DFT results

## Bi2VSbO8 (space group P-1)
PBEsol+U results
remark: doubtful: it includes the strain energy of another functional's geometry
energy of mixing from BiSbO4 and BiVO4 in the C2/c structure: 8.153 meV/atom